First-principles data

crystal & symmetry & system & method & magnetization M [μ_B/atom] \\
\hline
IrMn$_2$Al$_3$ & P4/mmm & - & WC & 0.6 \\
CuAu-I-type PtMn & - & - & HSE03 & 0.0 \\
NbW$_2$Co$_4$ & I4mm & on the lattice of NbW2Mo4 & WC & 1.0 \\
Co$_4$Ga & I4/m & spins alternating (001) planes & DFT-PBEsol & 0.0 \\